formula	case	method	remark	barrier to migrate 10 Å from its lowest site [eV]
added Mo atom in a-ZrSiO4	defect charge 0, ensemble average over cells	r2SCAN	not checked against measurements; a learned potential made the glass; charge or spin leaves the guest in some cells	2.26
interstitial Ru in porous organosilicate glass (SiCOH) (methyl:Si ratio 2:3)	defect charge 0, ensemble average over cells	PBEsol on r2SCAN geometries	not checked against measurements; the glass is a bond-switching model; an electronic state is unsure; a saddle is unconfirmed; a lower path may be missing	2.47
an extra Co atom in amorphous TiSi2O6	charge +2, mean over cells	PBEsol on r2SCAN geometries	not checked against measurements; a learned potential made the glass	1.38
added Ag atom in a-Zn2SiO4	defect charge +1, ensemble average over cells	r2SCAN+rVV10 on r2SCAN geometries	not checked against measurements; a learned potential made the glass	1.73